Formula & Space group & Case & Functional & Remark & Result \\
\hline
amorphous InGaO_x (In/Ga = 3/1) & - & O atom (bonded to 2 In and 1 Ga at 1.88 to 2.14 Å), defect-free, melt-quenched sample 6 & LAK on r²SCAN geometries & such values missed their lab check; a learned potential made the glass & C_Q(¹⁷O) 4.25 MHz \\
α-cristobalite SiO2(101) with 4.9 single silanols per nm² & - & reaction O-Zr(NEtMe)3* → O-Zr(NEtMe)(NMeCHMe)* + HNEtMe (hydrogen transfer between ligands; following O-H* + Zr(NEtMe)4 → O-Zr(NEtMe)3* + HNEtMe; the grafted Zr is bonded to one O and one OH of the surface), 1.63 nm² cell & r²SCAN+rVV10 & other bonds change too & zero-point vibrational energy correction to the reaction energy with the products separated 0.03 eV \\
single Mg atom on freestanding 1H-MoTe₂ monolayer with an Te divacancy formed by removing the top and bottom Te atoms of one column & - & - & rev-vdW-DF2 on r²SCAN+rVV10 geometries & the same calculation in r2SCAN+rVV10 missed its lab check; may not be converged & energy at the top of the pass-through barrier, relative to the atom far from the sheet -0.19 eV; energy at the top of the pass-through path measured from the adatom state on the pristine monolayer 0.09 eV \\
InN & P6₃mc & wurtzite, (0001)[2-1-10] shear, all other stress components relaxed & RPBE & - & true shear stress at a shear strain of 21% 7.88 GPa; true shear stress at a shear strain of 24.5% 8.45 GPa; true shear stress at a shear strain of 28% 8.67 GPa; true shear stress at a shear strain of 31.5% 8.45 GPa \\
SiH₃ adsorbate on tetragonal WSi₂(112) (Si termination) precovered with N(CH₃)₂ at 4.0 nm⁻² & - & slab cell with a surface area of 1.24 nm² & rev-vdW-DF2 & this method missed its lab check on clean surfaces; an adsorbed state may be short-lived & change in adsorption energy relative to the clean surface (positive = weaker binding) 0.41 eV \\
the reaction Ru(CH3C(O)CHC(CH2)O)(acac)2* → Ru(acac)2* + CH3C(O)CHC(CH2)O* on Ru(10-11) & - & acac: acetylacetonate & harmonic transition-state theory on rev-vdW-DF2 & this method missed its lab check on barriers & log10 of the reverse rate constant in s⁻¹ at 300 °C, per site at unit coverages -2.6 \\
short-circuited RuO₂(100)/Hf₀.₅Zr₀.₅O₂(001)/RuO₂(100) capacitor with a polar Pca2_1 film and O-terminated electrodes & - & 8 cation planes thick, ordered alloy, rutile RuO2 strained to fit the film, abrupt single-domain model, polarization counted from cubic fluorite, with 1/2 N added for each outermost cation at its top interface, polarized toward the top interface & LDA on r²SCAN+rVV10 geometries & not checked against measurements; an energy is sensitive to spin; the reference film became distorted at an interface; includes any change in the interface's reconstruction & energy relative to the stoichiometric interface (N₂ reference at 0 K, uncorrected) 0.92 eV per N added \\
cubic BN & - & nearest-neighbor Si_B–V_B pair, charge 0, spin 1, about Cs symmetry, nucleus: B with 4 N at 1.52 to 1.58 Å, 1.52 Å from the atom with the most spin & r²SCAN on HSE06 geometries & in a test radical the isotropic part was over 25% off the all-electron value & ¹¹B isotropic HFCC -11.6 MHz; axial part b of the boron-11 hyperfine tensor (where A∥ = a + 2b) 1.35 MHz \\
interstitial O in amorphous In-Zn oxide (In:Zn = 1:3) & - & at a site where it rests at charge 0 as a peroxide ion, with O bonded to Zn at 1.98 Å, Zn at 2.04 Å, Zn at 2.42 Å, and O bonded to Zn at 1.98 Å, Zn at 2.04 Å, Fermi level at the conduction band minimum, against ½O2 & r2SCAN & a learned potential made the glass; not checked against measurements, and a related check on crystals missed; a single hole may be bound too weakly; one site in one model; includes a lasting rearrangement of the glass & formation energy at charge -1 0.28 eV \\
gaseous MoO2(NEtMe) & - & name: (ethylmethylamido)dioxomolybdenum & binary-encounter-Bethe (BEB) theory on Hartree-Fock orbitals with an ωB97M-V threshold & not checked against measurements & total ionisation cross section σ_ion for 12 eV electrons 0.469 Å² \\
transition state in the aqueous oxidation of the Si-Ge bond of Si(GeH3)3-GeH3 (a cluster model of SiGe) by H2O2 with HF & - & 3 further explicit waters, etchant at 1 mol/L, its parts already together, one-step oxidation; at this point: Si-O forms, Ge-O forms, Si-Ge breaks, O-O breaks and 4 H transfers & B3LYP-D4/C-PCM & - & distance between the central Si and the leaving Ge 2.496 angstrom; imaginary frequency (absolute value) 538 cm-1; silicon–oxygen separation along the forming bond 1.838 angstrom; angle between the forming bond and the leaving-group bond 73 degrees \\
Ga_Si near the a-SiO₂/a-InGaZnO₄ interface & - & distance to interface 1 = 1.3 Å, in a-SiO₂, O coordination number 4 & HISS & one site in one model; shallow levels aren't counted & energetically favored charge state with the Fermi level at the top of the valence band of amorphous InGaZnO₄ 1 e; charge state of lowest formation energy at the conduction band minimum of amorphous InGaZnO₄ -1 e \\